Calculated properties

SrB2O4 (Cccm) was studied in r²SCAN-L (remark: doubtful: it includes the strain energy of another functional's geometry), where its formation enthalpy equals -2.70 eV atom⁻¹.

Os₄FeGa₅ (P4/mmm, #123) ((110) biaxial strain, ε = +0.8%) was studied in PBEsol, where its V/N equals 13.5 Å³ per atom.

Hg₆ZnCd₅Se₄Te₈ (Fmm2, #42) was studied in PET-OMAD-S+D3(BJ) (machine-learned potential), where its V/N equals 30.6 Å³ per atom.

Within EAM (force field), W₆Cu₇ (R3̄m, #166) (uniaxial strain ∥ [11̄00]: +2%) is found to have a V/N of 13.9 Å³ per atom.

Ta₃PdAu₂ (P4/mmm, #123) was studied in MACE-MPA-0 (machine-learned potential), where its formation enthalpy equals -0.11 eV atom⁻¹.

Y₃Ru₂Au (P4/mmm, #123) was studied in PBEsol+DMFT, where its theoretical energy band gap equals 0.00 eV.

Within vdW-DF3-opt1, Ag₂CuGa₂ (I4mm, #107) is found to have an electronic DOS in a window of about ±0.2 eV centered on the Fermi energy of 0.295 states/eV per atom.

Within PET-OMat-S (machine-learned potential), PbGeAs₂ (P4̄m2, #115) is found to have a lowest Γ-point phonon frequency excluding acoustic modes (imaginary reported as negative) of 41.39 cm⁻¹.

When SnO2 (phase not stated) is measured, the density is 6950 kg/m³ (tetragonal). Within HSE06, pyrite-type tin dioxide is found to have a cell parameter a of 5.092 Å, a mass density of 7.581 g/cm3, a mean nearest-neighbour distance of 2.080 Å, a shortest O–X distance (X in the first shell) of 2.080 Å and a longest O bond length in the first coordination shell of 2.080 Å.

Within r2SCAN, chromium monosilicide (P2₁/c, #14) (uniaxial strain ∥ [100]: -3%) is found to have a longest Si bond length in the first coordination shell of 2.908 Å and an average transverse strain of 0.919 %.

In experiments on ZrCo2 (Fd-3m), the Debye temperature is 420 K (from elastic constants). cubic Laves phase ZrCo₂ was studied in EAM (force field), where its longitudinal sound velocity vl (polycrystalline) equals 5.451 km/s, its vt (polycrystal) equals 2.771 km/s and its θD^el equals 384.7 K.

Fe₅MnNi₆ (Immm, #71) was studied in PBEsol, where its net spin moment equals 1.55 Bohr magnetons per atom.

Ga₂AsTe (P6₃/mmc, #194) was studied in MACE-MPA-0 (machine-learned potential), where its bulk modulus B equals 58 GPa.

Ti₃MoCo₃Al (P6̄m2, #187) was studied in HSE06, where its electronic DOS in a window of about ±0.2 eV centered on the Fermi energy equals 0.413 states/eV per atom.

Within HSE06, HP2-silicon disulfide (P2₁/c, #14) is found to have a theoretical energy band gap of 3.89 eV.

Within SevenNet-l3i5 (machine-learned potential), MnPtCo2 (P4/mmm) (remark: without LO-TO splitting) is found to have a highest optical phonon frequency at Γ of 232 cm⁻¹.